Computed values

- ScInO (R-3m): WC density of states within about 0.2 eV of the Fermi level 0.360 states/eV per atom
- trigonal HfMoS3Te (P3m1), under 2 GPa pressure: LDA density of states within about 0.2 eV of the Fermi level 0.639 states/eV per atom
- SnGe3 (R-3m), +1% uniaxial strain along [11-20]: HSE12 density of states within about 0.2 eV of the Fermi level 0.017 states/eV per atom, energy relative to the unstrained cell 0.882 meV/atom, uniaxial stress, positive in tension 1.085 GPa
- orthorhombic VW3CN3 (Pmm2): LDA density of states within about 0.2 eV of the Fermi level 0.409 states/eV per atom
- FeB-type TiSi (Pnma): BEEF-vdW density of states within about 0.2 eV of the Fermi level 0.314 states/eV per atom
- orthorhombic Ir2RhAl3 (Cmmm): SCAN+rVV10 (remark: doubtful: the average over energy may be far from the value at the Fermi level itself, and can even change the other way) density of states within about 0.2 eV of the Fermi level 0.267 states/eV per atom
- Nb2CdCl6 (C2/m): rVV10 density of states within about 0.2 eV of the Fermi level 0.337 states/eV per atom
- AlPt2In (Pmm2): r2SCAN density of states within about 0.2 eV of the Fermi level 0.310 states/eV per atom, mean Fermi velocity 8.558 10⁵ m/s
- CaIrGe2 (R-3m), on the lattice of SrIrGe2: HSE06 density of states within about 0.2 eV of the Fermi level 0.511 states/eV per atom, mean Fermi velocity 4.814 10⁵ m/s
- Ti2Si (I4/mcm): PBEsol density of states within about 0.2 eV of the Fermi level 0.510 states/eV per atom
- V2MoCr (F-43m), +1.5% biaxial strain in the (001) plane: PBEsol density of states within about 0.2 eV of the Fermi level 0.888 states/eV per atom, mean Fermi velocity 4.842 10⁵ m/s, energy relative to the unstrained cell 7.532 meV/atom, mean in-plane stress, positive in tension 6.039 GPa
- rhombohedral Zr3Nb3Ir2 (R32): r2SCAN+rVV10 (remark: doubtful: the average over energy may be far from the value at the Fermi level itself, and can even change the other way) density of states within about 0.2 eV of the Fermi level 0.757 states/eV per atom
- orthorhombic Nb2Pd3 (Immm), +3% uniaxial strain parallel to [010]: r2SCAN density of states within about 0.2 eV of the Fermi level 0.704 states/eV per atom, energy relative to the unstrained cell 7.001 meV/atom, uniaxial stress, positive in tension 4.800 GPa
- tetragonal HfAgGa2 (P4/mmm): optB86b-vdW density of states within about 0.2 eV of the Fermi level 0.326 states/eV per atom, mean Fermi velocity 7.077 10⁵ m/s
- HfWZr2C4 (Pmmm): optB88-vdW density of states within about 0.2 eV of the Fermi level 0.335 states/eV per atom
- beta-Ti3Au (Pm-3n): PBEsol+SOC density of states within about 0.2 eV of the Fermi level 0.990 states/eV per atom